Calculated properties

Sn3Ge3Si4 [Cm], neutral Sn_Ge defect (next to 1 Si and 3 Sn), 30-atom simulation cell; DFT (PBEsol); average outward breathing displacement of the defect's nearest neighbours: 0.134 Å; maximum displacement of a host atom from its unrelaxed position: 0.168 Å
TaWSSe3 [P3m1], neutral Se vacancy (site 1 of 3), 24-atom cell; PBE+D3(BJ); average outward breathing displacement of the defect's nearest neighbours: -0.105 Å; maximum displacement of a host atom from its unrelaxed position: 0.130 Å
spinel Hf3N4, neutral Va_Hf defect (6-fold site), 28-atom simulation cell; DFT (PBEsol); average outward breathing displacement of the defect's nearest neighbours: 0.211 Å; maximum displacement of a host atom from its unrelaxed position: 0.236 Å
Ba2SrTi3O9 [Pm], neutral Ti vacancy (site 1 of 2), 30-atom cell; r2SCAN meta-GGA; average outward breathing displacement of the defect's nearest neighbours: 0.175 Å; maximum displacement of a host atom from its unrelaxed position: 0.417 Å
Hf3ZrC2N2 [I4/mmm], neutral Va_Hf defect (next to 2 C and 4 N), 32-atom simulation cell; r2SCAN meta-GGA; average outward breathing displacement of the defect's nearest neighbours: 0.114 Å; maximum displacement of a host atom from its unrelaxed position: 0.119 Å
Al6PAs3Sb2 [Pmm2], neutral Va_Al defect (site 1 of 6), 24-atom simulation cell; DFT-LDA; average outward breathing displacement of the defect's nearest neighbours: -0.128 Å; maximum displacement of a host atom from its unrelaxed position: 0.272 Å
Mg3ZnO4 [Pm-3m], neutral Zn vacancy, 32-atom cell; DFT (PBEsol); average outward breathing displacement of the defect's nearest neighbours: 0.143 Å; maximum displacement of a host atom from its unrelaxed position: 0.143 Å
MnAl2O4 spinel, neutral Va_Al defect, 28-atom simulation cell; r2SCAN meta-GGA; average outward breathing displacement of the defect's nearest neighbours: 0.247 Å; maximum displacement of a host atom from its unrelaxed position: 0.355 Å
GeSi2N4 [Pm], neutral Va_N defect (site 5 of 8), 28-atom simulation cell; DFT (PBEsol); average outward breathing displacement of the defect's nearest neighbours: -0.068 Å; maximum displacement of a host atom from its unrelaxed position: 0.212 Å
PbSnBr2I2 [R3m], neutral Va_I defect (next to 3 Sn), 24-atom simulation cell; PBE+D3(BJ); average outward breathing displacement of the defect's nearest neighbours: -0.234 Å; maximum displacement of a host atom from its unrelaxed position: 0.366 Å
PbSnO3 [R3c], neutral Pb_Sn defect, 30-atom simulation cell; DFT (PBEsol); average outward breathing displacement of the defect's nearest neighbours: 0.076 Å; maximum displacement of a host atom from its unrelaxed position: 0.111 Å
In2Al4NAs5 [P3m1], neutral As vacancy (site 2 of 5), 36-atom cell; DFT (PBEsol); average outward breathing displacement of the defect's nearest neighbours: -0.291 Å; maximum displacement of a host atom from its unrelaxed position: 0.320 Å